adsorbate-free Cu (111) facet, O atom (bonded to C and Al) of intact adsorbed Al(OMe)3, surface coverage 1.14 nm⁻² | RPBE ΔSCF on r2SCAN+rVV10 geometries (remark: its lab check passed, but had no case like this) | O 1s core-level binding energy (CLBE, Fermi-level reference, aligned to one measured peak) 530.84 eV
monoclinic ZrO2(-111) hydroxylated to 4.5 bridged OH groups/nm², surface O atom (bonded to 2 Zr; 0.4 Å below the adsorbate-free surface's top heavy atom) beside the adsorbed product of the step O-H* + (O)2Zr(C5H5)(NMe2)* → (O)3Zr(C5H5)* + HNMe2 (earlier: ZrCp(NMe2)3 binds at O-H and loses NMe2 as HNMe2, then the grafted group loses NMe2 as HNMe2 to another O-H), surface coverage 0.75 nm⁻² | HSE06 ΔSCF on r2SCAN+rVV10 geometries (remark: its lab check passed, but had no case like this; the product may have lower forms) | EB(O 1s) (adsorbate-free surface E_vac = 0, calibrated to one experimental line) 533.60 eV | O 1s binding energy shift relative to the substrate peak -1.03 eV
α-cristobalite SiO2(101) with 4.9 single silanols per nm², surface O atom (bonded to H and Si, and to Zr of the adsorbate; level with the adsorbate-free surface's top heavy atom) beside the adsorbed product of the step O-Zr(NEtMe)3* + O3 → O-Zr(NEtMe)2(NMeCHMe-OOOH)* (earlier: Zr(NEtMe)4 binds at O-H and loses NEtMe as HNEtMe), coverage 0.61 per nm² | PBEsol ΔSCF on r2SCAN+rVV10 geometries (remark: its lab check passed, but had no case like this; the product may have lower forms) | EB(O 1s) (adsorbate-free surface E_vac = 0, calibrated to one experimental line) 538.74 eV | O 1s binding energy shift relative to the substrate peak 0.80 eV
hydroxylated wurtzite ZnO(10-10), with 3.0 terminal OH, 3.0 bridging OH and 3.0 H2O per nm², surface O atom (bonded to H and Zn, and to Al of the adsorbate; accepting an H bond from O; 0.1 Å above the adsorbate-free surface's top heavy atom) beside the adsorbed product of the step O-H* + AlMe3 → O-AlMe2* + CH4, coverage 0.75 per nm² | r2SCAN ΔSCF on r2SCAN+rVV10 geometries (remark: its lab check passed, but had no case like this; the product may have lower forms) | EB(O 1s) (adsorbate-free surface E_vac = 0, calibrated to one experimental line) 537.17 eV | O 1s binding energy shift relative to the substrate peak 2.22 eV | initial-state O 1s chemical shift referenced to the substrate signal 0.68 eV | O 1s final-state shift vs. the substrate line 1.54 eV
adsorbate-free Ta (110) facet, O atom (bonded to C; one of 2 alike) of intact adsorbed Mo(CO)6, surface coverage 0.81 nm⁻² | PBEsol ΔSCF on r2SCAN+rVV10 geometries (remark: its lab check passed, but had no case like this; a charge-transfer final state, so the main line may lie higher) | O 1s core-level binding energy (CLBE, Fermi-level reference, aligned to one measured peak) 532.32 eV
amorphous InGaZnO4 with 6.9 OH groups/nm², surface O atom (bonded to Zn and 2 Ga, and to Ta of the adsorbate; 0.6 Å below the adsorbate-free surface's top heavy atom) beside the adsorbed product of the step O-H* + O-Ta(NtBu)(NEt2)2* → (O)2Ta(NtBu)(NEt2)* + HNEt2 (earlier: Ta(NtBu)(NEt2)3 binds at O-H and loses NEt2 as HNEt2), surface coverage 0.86 nm⁻² | HSE06 ΔSCF on r2SCAN+rVV10 geometries (remark: its lab check passed, but had no case like this; one small patch, and a learned potential made the glass; the surface is metastable, as it has a lower form; the product may have lower forms) | EB(O 1s) (adsorbate-free surface E_vac = 0, calibrated to one experimental line) 535.02 eV | O 1s binding energy shift relative to the substrate peak 0.48 eV
monoclinic HfO2(001) hydroxylated to 7.6 bridged OH groups/nm², O atom (bonded to C, and to 2 Hf of the surface; accepting an H bond from O) of intact adsorbed CO2, surface coverage 0.95 nm⁻² | r2SCAN ΔSCF on r2SCAN+rVV10 geometries (remark: its lab check passed, but had no case like this; a bond of the surface opens) | EB(O 1s) (adsorbate-free surface E_vac = 0, calibrated to one experimental line) 536.80 eV | O 1s binding energy shift relative to the substrate peak 1.50 eV | initial-state O 1s chemical shift referenced to the substrate signal 0.86 eV | O 1s final-state shift vs. the substrate line 0.64 eV
hydroxylated hexagonal La2O3(0001) with a surface OH concentration of 10.0 × 10¹⁴ cm⁻², surface O atom (bonded to 2 La, and to Zr of the adsorbate; 0.2 Å below the adsorbate-free surface's top heavy atom) beside the adsorbed product of the step O-Zr(NMe2)3* + H2O → O-Zr(NMe2)2(OH)* + HNMe2 (earlier: Zr(NMe2)4 binds at O-H and loses NMe2 as HNMe2), surface coverage 0.83 nm⁻² | HSE06 ΔSCF on r2SCAN+rVV10 geometries (remark: its lab check passed, but had no case like this; one of several forms of this termination; the surface is metastable, as it has a lower form; the product may have lower forms; a little less sure, as it converged slowly) | EB(O 1s) (adsorbate-free surface E_vac = 0, calibrated to one experimental line) 532.35 eV
germanium (100) surface (2×1) whose dimers each carry one hydrogen atom and one OH group, with all the groups on the same side of the row, surface O atom (bonded to Ge, and to Sn of the adsorbate; level with the adsorbate-free surface's top heavy atom) beside the adsorbed product of the step O-H* + Sn(NMe2)4 → O-Sn(NMe2)3* + HNMe2, surface coverage 0.78 nm⁻² | PBEsol ΔSCF on r2SCAN+rVV10 geometries (remark: its lab check passed, but had no case like this; the product may have lower forms) | EB(O 1s) (adsorbate-free surface E_vac = 0, calibrated to one experimental line) 534.98 eV
pristine am-Al2O3 surface, O atom (in C5H7O2; bonded to C, and to Al of the surface; one of 2 alike) of reacted acetylacetone (enol) (split into C5H7O2 (on Al) and H (on O)), surface coverage 0.90 nm⁻² | HSE06 ΔSCF on r2SCAN+rVV10 geometries (remark: one small patch, and a learned potential made the glass; other products may be lower) | EB(O 1s) (adsorbate-free surface E_vac = 0, calibrated to one experimental line) 538.24 eV | O 1s binding energy shift relative to the substrate peak 1.41 eV
hydroxyl-covered anatase TiO2(001) with a terminal OH density of 4.7 × 10¹⁴ cm⁻², O atom (in C2H3O2; bonded to C, and to Ti of the surface) of the adsorbed product of the step OH* + AcOH → OAc* + H2O, surface coverage 0.78 nm⁻² | r2SCAN ΔSCF on r2SCAN+rVV10 geometries (remark: the real surface's full reconstruction is left out; the product may have lower forms) | EB(O 1s) (adsorbate-free surface E_vac = 0, calibrated to one experimental line) 537.40 eV | O 1s binding energy shift relative to the substrate peak 1.75 eV | initial-state O 1s chemical shift referenced to the substrate signal 0.54 eV | O 1s final-state shift vs. the substrate line 1.21 eV
orthorhombic Hf0.5Zr0.5O2 between TiN(111) electrodes with 5.6 more O per nm², O atom (bonded to 3 Ti at 2.20 to 2.27 Å and 2 Zr at 2.30 to 2.37 Å; 3.0 Å from the defect's centre; 1.4 Å outside the electrode's outer plane that the polarization points away from) at N on O's site (1.3 Å outside the electrode's outer plane that the polarization points away from) in a stack | LAK ΔSCF on r2SCAN geometries (remark: atoms' shifts narrowly missed their lab check; one small model of the interface; the oxide has a head-to-head domain wall; the oxide's binding energies are probably too high) | O 1s core-electron binding energy (CEBE) from the Fermi level, with one-line calibration to experiment 531.39 eV